Zr2FeAl3 (R-3m) by AM05 -> density of states within about 0.4 eV of the Fermi level 0.975 states/eV per atom, spin polarisation near the Fermi level -10.48 %, largest spin moment on one atom 1.705 μB
Ti2BTe (R-3m), in the unit cell of Hf2BTe by DFT (r2SCAN) -> mean distance to the nearest neighbour 2.543 Å, mean distance from the Ti site to its 3 nearest neighbours 2.381 Å